loss of one F atom from adsorbed Al(CH$_3$)$_2$F to the Mo(111) surface, leaving Al(CH$_3$)$_2$* and F* by rev-vdW-DF2 (remark: this method puts whole depositions too far uphill) -> reaction energy (each species adsorbed separately) 0.56 eV
Al–I scission on Al/Sc-terminated Al$_3$Sc(111) (*Al(N(CH$_3$)$_2$)I → *Al(N(CH$_3$)$_2$) + *I) by RPBE//rev-vdW-DF2 (remark: this method puts whole depositions too far uphill) -> reaction energy (each species adsorbed separately) -0.14 eV
pristine Cu(111), reaction [CH3O3S]* + HfCp(NMe2)3 → NMe2* + [CH3O3S]Hf(C5H5)(NMe2)2* (HfCp(NMe2)3 = (cyclopentadienyl)tris(dimethylamido)hafnium) at a full inhibitor layer of methanesulfonic acid (bound by MeSO3H → CH3SO3* + ½ H2; 5.4 per nm²), less one molecule per cell,, 1.48 nm² cell by rev-vdW-DF2//r2SCAN+rVV10 (remark: not checked against measurements; the reference layer relaxed to a lower form) -> reaction energy (from the separated reactants to the adsorbed products) -0.31 eV
reaction SiCH3* → CH3* + Si* on Si-terminated tetragonal WSi2(112) by RPBE//rev-vdW-DF2 (remark: not checked against measurements) -> reaction energy (each species adsorbed separately) -0.43 eV
the reaction CN* → C* + N* on Si-terminated C49-TiSi2(021) (axes a < c < b) by rev-vdW-DF2 (remark: not checked against measurements) -> reaction energy (each species adsorbed separately) -1.27 eV
reaction TiCl4* + SiH3* → TiCl3* + SiH3Cl* on Si-terminated TiSi(210) (axes b < c < a) by RPBE//rev-vdW-DF2 (remark: this method puts whole depositions too far uphill) -> reaction energy (each species adsorbed separately) 0.02 eV
SiCl$_2$I* → SiClI* + Cl* step on the Si-terminated PtSi(011) slab (axes b < a < c) by r2SCAN+rVV10//rev-vdW-DF2 (remark: not checked against measurements) -> reaction energy (each species adsorbed separately) -0.38 eV
SiOCN glass (H atomic fraction 11%, model stoichiometry Si$_{40}$O$_{40}$N$_{18}$C$_{10}$H$_{14}$), reaction Si-O + H2O → Si-OH + H-O of one molecule with one Si-O bond, mean over 3 typical bonds by PBE0-D3(BJ) on r2SCAN+rVV10 geometries (remark: the same calculation in r2SCAN+rVV10 missed its lab check on reaction energies; the glass is a bond-switching model; at some sites the attacked bond doesn't fully break) -> reaction energy (from the free gas and the empty glass, negative if favourable) 0.99 eV
reaction Ru(dmbd)(CO)3* → Ru(CO)3* + dmbd* on Ru/Si-terminated CsCl-type RuSi(110), dmbd: 2,3-dimethylbutadiene by optB88-vdW//rev-vdW-DF2 (remark: this method puts whole depositions too far uphill) -> reaction energy (each species adsorbed separately) -1.61 eV
the reaction AlH(hfac)* → Al(hfac)* + H* on Ir(111), hfac: hexafluoroacetylacetonate by RPBE//rev-vdW-DF2 (remark: this method puts whole depositions too far uphill; a bond is so stretched that an adsorbate may be little more than its pieces) -> reaction energy (each species adsorbed separately) 0.10 eV
β-Si3N4(0001) with 6.0 OH and 6.0 NH per nm², reaction O-H* + HfCl4 → O-HfCl3* + HCl, 1.50 nm² cell by ωB97M-V//r2SCAN+rVV10 (remark: not checked against measurements; the slab has a lower form) -> reaction energy (from the separated reactants to the adsorbed products) -0.33 eV, reaction energy (from the separated reactants to the separated products) 0.06 eV, reaction energy (from the separated reactants to the separated products, with the surface annealed) -0.20 eV, desorption energy of the gaseous product 0.39 eV
amorphous HfO$_2$ with 6.7 OH/nm², reaction O-H* + MoCl5 → O-MoCl4* + HCl at a full inhibitor layer of ethanol (bound by EtOH + OH* → C2H5O* + H2O; 5.9 per nm²), less one molecule per cell,, 1.19 nm² cell by optB88-vdW//r2SCAN+rVV10 (remark: not checked against measurements; one patch of a glass that a learned potential made; the separated products may be too high) -> reaction energy (from the separated reactants to the separated products) 0.23 eV
Ti(C$_2$H$_5$)Cl$_3$* → TiCl$_3$* + C$_2$H$_5$* on the Al-terminated γ-TiAl (110) surface by rev-vdW-DF2 (remark: this method puts whole depositions too far uphill) -> reaction energy (each species adsorbed separately) 0.40 eV
the reaction Mo(NH)Br3* → MoNBr3* + H* on Mo/N-terminated β-Mo2N(001) by RPBE//rev-vdW-DF2 (remark: this method puts whole depositions too far uphill; the program warned about an electronic state) -> reaction energy (each species adsorbed separately) -0.13 eV
bare TiN(100), reaction [C4H9S]* + MoOF4 → F* + [C4H9S]MoOF3* at a full inhibitor layer of butanethiol (bound by BuSH → C4H9S* + ½ H2; 5.6 per nm²), less one molecule per cell,, 1.78 nm² cell by rev-vdW-DF2//r2SCAN+rVV10 (remark: not checked against measurements; the reference layer relaxed to a lower form) -> reaction energy (from the separated reactants to the separated products) 0.32 eV
elementary step RhCl(CO)* → RhCl* + CO* on Rh(111) at an Cl precoverage of 3.0 nm⁻², 1.01 nm² cell by optB88-vdW//rev-vdW-DF2 (remark: this method puts whole depositions too far uphill) -> reaction energy (each species adsorbed separately) 0.55 eV
amorphous SiO$_2$ with 4.1 OH/nm², reaction O-[C4H12NSi]* + MoCp2H2 → O-MoH(C5H5)2* + [C4H12NSi]H (MoCp2H2 = bis(cyclopentadienyl)dihydridomolybdenum) at a full inhibitor layer of bis(dimethylamino)dimethylsilane (bound by SiMe2(NMe2)2 + H* → SiC4H12N* + C2H7N; 2.1 per nm²), less one molecule per cell,, 1.45 nm² cell by HSE06-D3(BJ)//r2SCAN+rVV10 (remark: not checked against measurements; one patch of a glass that a learned potential made; the reference layer relaxed to a lower form; the slab has a lower form) -> reaction energy (from the separated reactants to the adsorbed products) 0.75 eV, reaction energy (from the separated reactants to the separated products) 1.44 eV
Ru(cyclo-C(CH$_2$CH$_2$)CHCHCHCHCH)(CH$_2$CHCHCH$_2$)* → Ru(CH$_2$CHCHCH$_2$)* + cyclo-C(CH$_2$CH$_2$)CHCHCHCHCH* on Ru(10-15) by r2SCAN+rVV10//rev-vdW-DF2 (remark: this method puts whole depositions too far uphill; a bond is so stretched that an adsorbate may be little more than its pieces) -> reaction energy (each species adsorbed separately) -0.60 eV
bare W(110), reaction AcOH → C2H3O2* + H* (by C-H scission; AcOH = acetic acid), 1.13 nm² cell by optB88-vdW//r2SCAN+rVV10 (remark: not checked against measurements) -> reaction energy (from the separated reactants to the adsorbed products, with the surface annealed) -1.75 eV
dissociation of adsorbed SiF$_2$I into SiF$_2$* and I* on Si-terminated CoSi$_2$(111) by optB88-vdW//rev-vdW-DF2 (remark: not checked against measurements) -> reaction energy (each species adsorbed separately) -0.19 eV
P-doped amorphous SiO2 (PSG) with eight Si atoms for every P atom (simulation cell Si$_{32}$P$_4$O$_{74}$), reaction P-O + NH3 → P-NH2 + H-O of one molecule with one P-O bond, lowest found in a search over such bonds by rev-vdW-DF2 on r2SCAN+rVV10 geometries (remark: the same calculation in r2SCAN+rVV10 missed its lab check on reaction energies; the glass is a bond-switching model) -> reaction energy (from the free gas and the empty glass, negative if favourable) -0.40 eV
clean InN(11-20) surface, reaction Si (adatom) + In (top layer) → Si (top layer) + In (adatom) (an adatom's exchange into the top layer), 1.40 nm² cell by rev-vdW-DF2//r2SCAN+rVV10 (remark: not checked against measurements) -> reaction energy -2.34 eV, reaction energy (to the product, at the best site found) -2.97 eV
surface reaction Ni(CO)$_4$_ads → Ni(CO)$_3$_ads + CO_ads on NiSi$_2$(111), Si termination by optB88-vdW//rev-vdW-DF2 (remark: this method puts whole depositions too far uphill) -> reaction energy (each species adsorbed separately) -0.10 eV
dissociation of SiH$_2$F$_2$* into SiH$_2$F* and F* on Si-terminated hexagonal MoSi$_2$(10-11) by rev-vdW-DF2 (remark: not checked against measurements; the surface itself rearranges; a pose with a barely broken bond is lower) -> reaction energy (each species adsorbed separately) -0.35 eV